TM run on TaNiPt (C2/m), at 6 GPa (remark: doubtful: the average over energy may be far from the value at the Fermi level itself, and can even change the other way) finished: D(E) averaged from about 0.4 eV below to about 0.4 eV above E_F = 0.471 states/eV per atom
PBEsol run on Fe3B2 (P4/mbm), at 3 GPa (remark: doubtful) finished: unit cell dimension c = 2.821 Å
r2SCAN run on Cs2PbF2Br4 (I4/mmm) finished: atomic volume = 34 Å^3/atom
r2SCAN run on LiCa2RuO6 (I4/m), +0.8% uniaxial strain along [110] finished: unit cell dimension c = 7.869 Å, ρ = 4.281 g/cc, mean NN distance = 1.991 Å, shortest Ca–neighbor distance in the first coordination shell = 2.397 Å, first-shell Ca bond distance (max.) = 2.649 Å, strain averaged over the two transverse directions = -0.220 %
rSCAN run on NbNi2Al (P4/mmm), on the lattice of NbPd2Al finished: theoretical band gap E_g = 0.0 eV [lab value: unstrained NbNi2Al (Heusler, Fm-3m): band gap 0 eV (a metal, no gap)]
MGGAC run on TaCrW2C3 (R3m) finished: D(E) averaged from about 0.2 eV below to about 0.2 eV above E_F = 0.524 states/eV per atom
WC run on MnFe4Pt4Ni (P4mm) finished: theoretical band gap E_g = 0.0 eV
vdW-DF-C09 run on LiGaSe2 (I-42d) finished: electron effective mass m* = 0.23 m_e
EAM (force field) run on Ta5W4Al (P4/mmm) finished: compression modulus = 202 GPa
DD-r2SCANH run on Li2TlAsS4 (I-42m) finished: theoretical smallest valence-to-conduction band gap at the same k-point = 2.893 eV, median energy of optical transitions = 7.138 eV
r2SCAN run on Mn3Cu (Pmmn), -1.5% uniaxial strain along [001] (remark: doubtful) finished: D(E) averaged from about 0.2 eV below to about 0.2 eV above E_F = 0.766 states/eV per atom, spin polarization near E_F = -35.41 %, largest atomic spin magnetic moment = 2.870 μB
r2SCAN run on PuPt (Cmcm) finished: atomic volume = 23 Å^3/atom